{"compound": "bare 2×2 adatom–rest-atom reconstructed (111) face of Si", "system": "Si atom (in ClH2Si; bonded to 2 H and Cl, and to Si of the surface) of reacted SiH2Cl2 (split into ClH2Si (on Si) and Cl (on Si)), coverage 0.65 per nm²", "method": "r2SCAN ΔSCF on r2SCAN+rVV10 geometries", "remark": "not checked against measurements; the real surface's full reconstruction is left out; other products may be lower", "Si 2p3/2 CLS (reference: Si bonded to 2 H and 2 Cl in SiH2Cl2 gas) [eV]": -3.06, "initial-state Si 2p3/2 binding-energy shift vs. Si bound to 2 H and 2 Cl in SiH2Cl2(g) [eV]": -0.76, "core-hole screening contribution to the Si 2p3/2 BE shift (referenced to Si with 2 H and 2 Cl bonded neighbors in SiH2Cl2 vapor) [eV]": -2.30}
{"compound": "amorphous In-Ga mixed oxide with a molar In-to-Ga ratio of 1:2", "system": "O atom (bonded to 1 In and 3 Ga; 3.38 Å from the defect) at an O vacancy (charge +2; the missing O was bonded to 2 In and 2 Ga; nearest metals In at 2.0 Å, Ga at 2.3 Å, Ga at 2.4 Å, In at 2.5 Å and In at 3.5 Å)", "method": "r²SCAN", "remark": "such values missed their lab check; a learned potential made the glass", "oxygen-17 quadrupolar coupling C_Q [MHz]": 1.57, "η (EFG)": 0.37}
{"compound": "ZnO, layered hexagonal, buckling suppressed by constraint, cation-site dopants Li (16.7%) and In (16.7%)", "system": "stress-free, one quasi-random Zn32Li8In8O48 cell", "method": "r2SCAN+rVV10", "remark": "not checked against measurements", "ΔE relative to wurtzite [meV per formula unit]": 43.0}
{"compound": "8-formula-unit perovskite SrZrO3 cell containing 1 In and 1 Nb in place of Zr atoms", "system": "lowest arrangement found, stress-free, space group P-1, pseudocubic axes a ≤ b ≤ c", "method": "GGA-PBEsol", "remark": "the same calculation in r2SCAN+rVV10 missed its lab check", "soft TO mode frequency for E ∥ a [cm⁻¹]": 103, "b-axis soft-mode frequency [cm⁻¹]": 91, "ω_soft (E ∥ c) [cm⁻¹]": 149, "ratio of the soft-mode dielectric strength to the ionic permittivity along a": 0.14, "fractional soft-mode contribution to ε_ion along b": 0.17, "proportion of the ionic dielectric response along c arising from the soft phonon": 0.11}
{"compound": "wurtzite ZnO(10-10) fluorinated to 11.9 F/nm²", "system": "Si atom (in C3H9Si; bonded to 3 C, and to F of the surface) of reacted SiMe3Cl (split into C3H9Si (on F) and Cl (on Zn)), coverage 0.75 per nm²", "method": "r2SCAN on r2SCAN+rVV10 geometries", "remark": "the surface is metastable, as it has a lower form; other products may be lower", "ground-state Bader charge of Si [e]": 2.90, "final-state partial charge on Si from Bader analysis, including the charge of the core hole [e]": 2.08, "number of electrons gained by the adsorbate on core-hole formation from Bader analysis, which overestimates the charge transfer": 0.18}
{"compound": "zinc blende Si0.5Ge0.5", "system": "defect pair of a P-on-Ge substitution and the O interstitial, an ordered alloy, charge +1, Cs symmetry, local vibrational mode: the 4th highest of 7", "method": "r²SCAN", "harmonic frequency [cm⁻¹]": 433}
{"compound": "Cu_Co at the Si-terminated CoSi2(111)/Ru(0001) coincidence interface", "system": "one solute atom per 0.86 nm², matched at 7:13 surface cells, rotated by 5.2°, Ru strained by 2% and 2%", "method": "r²SCAN", "remark": "this method missed its lab check; an idealized interface, with no sites tried inside the Ru; the conductor would break within itself first", "solute-induced change in the work of separation per solute atom in the Rice-Wang model, solute on the Ru side after fracture (negative = embrittling) [eV]": 1.17, "W_sep(segregated) − W_sep(clean), solute on the Ru free surface [J m-2]": 0.22}
{"compound": "S-doped BP (F-43m, 6.7×10²⁰ cm⁻³, 1.56% of P sites substituted)", "system": "periodic array of neutral dopants, at the undoped r2SCAN lattice, no spin-orbit coupling", "method": "TASK on r2SCAN geometries", "remark": "not checked against measurements", "doping-induced valence band edge shift (aligned at the host cores) [eV]": -0.042, "retained spectral weight at the valence band maximum (VBM) [%]": 99, "sulfur character of the valence band edge [%]": 0.5, "CBM shift upon doping, with host-core alignment [eV]": -0.062, "CBM spectral weight [%]": 98, "S character of the CBM [%]": 2.6}
{"compound": "excess carbon atom in a-Ir45Ta55", "system": "mean over cells, without zero-point energy", "method": "PBEsol on rescaled r2SCAN geometries", "remark": "not checked against measurements; for H in metallic glasses such barriers are mostly above the measured ones; a learned potential made the glass", "Ea,perm per atom (diamond reference) [eV]": 1.29, "activation barrier for diffusion [eV]": 2.71}
{"compound": "H-terminated Ge(110) (one H per top Ge) with 17.7 O per nm² adsorbed", "system": "removal of one surface atom as GeO(g), 1.36 nm² cell", "method": "r2SCAN+rVV10", "remark": "not checked against measurements; a rebuilt layer, which a real surface needn't reach; an upper bound", "energy required for removal at the least strongly held site found, any ligands being taken from the surface [eV]": 3.88}
{"compound": "monoclinic HfO2", "space_group": "P21/c", "system": "Sr on Hf's site next to Ta on Hf's site, charge 0, spin 1/2, about C1 symmetry, nucleus: Sr with 7 O at 2.32 to 2.47 Å, part of the defect, 2.37 Å from the atom with the most spin", "method": "HSE", "remark": "the isotropic part lacks core polarization", "isotropic ⁸⁷Sr hyperfine coupling constant [MHz]": -16.6, "⁸⁷Sr anisotropic hyperfine coupling b (A∥ = a + 2b) [MHz]": -5.42}
{"compound": "reaction Al(N(CH3)2)* + H* → Al* + HN(CH3)2* on Al/Cu-terminated η2-CuAl(001) (axes b < c < a)", "method": "rev-vdW-DF2", "remark": "this method puts whole depositions too far uphill", "reaction energy for separately adsorbed reactants and products [eV]": 0.22}
{"compound": "a single Al adatom at an A step (with a square microfacet), with Zn in every second site of its edge, of Al(111)", "method": "GGA-PBEsol", "remark": "the adatom is metastable, as it's lower once it enters or rearranges the surface; the added element's arrangement is assumed", "step-foot site energy referenced to the terrace [eV]": -0.769}
{"compound": "monoclinic Ga2O3", "system": "defect pair of a Hf-on-Ga substitution and a Ga vacancy defect, charge -1, spin 1/2, on the Ga site with 4 O at a mean 1.84 Å and the Ga site with 4 O at a mean 1.84 Å, about Cs symmetry, nucleus: Ga with 6 O at 1.93 to 2.11 Å, 1.99 Å from the atom with the most spin, mean of 2 alike", "method": "r2SCAN on HSE06 geometries", "remark": "this charge is never the stable one; the isotropic part lacks core polarization; in a test radical the isotropic part was over 25% off the all-electron value", "A_iso(⁶⁹Ga) [MHz]": -88.2, "Ga-69 dipolar hyperfine constant A_dip (A∥ = A_iso + 2A_dip) [MHz]": -0.92}
{"compound": "the reaction Ni(dmap)2(g) + 2 Al(CH3)3(g) → Ni(s) + 2 Al(dmap)(CH3)2(g) + C2H2(g) + 2 H2(g)", "system": "dmap: 1-dimethylamino-2-propoxide", "method": "r2SCAN+rVV10//rev-vdW-DF2", "remark": "this method missed its lab check, putting depositions too far uphill", "reaction energy (electronic) [eV]": -0.70, "ΔG at 200 °C with each gas at 1 bar [eV]": -2.02, "ΔG at 300 °C with each gas at 1 bar [eV]": -2.22, "ΔG at 400 °C with each gas at 1 bar [eV]": -2.43}
{"compound": "GaN", "system": "Si-on-N substitution, neutral, 1 unpaired electron, 1e20 defects/cm³, 300 K, relaxation-time approximation", "method": "PBEsol (partly with r2SCAN force constants) + T-matrix and Boltzmann transport", "remark": "the same calculation in r2SCAN missed its lab check; leaves out scattering by the defect's spin or reorientation; the change in the bonds probably reaches beyond the atoms calculated; from a small supercell, whose images affect the defect strongly", "50% accumulation frequency of the lattice thermal conductivity [THz]": 2.2, "phonon MFP Λ at κ_cum/κL = 50% [nm]": 180}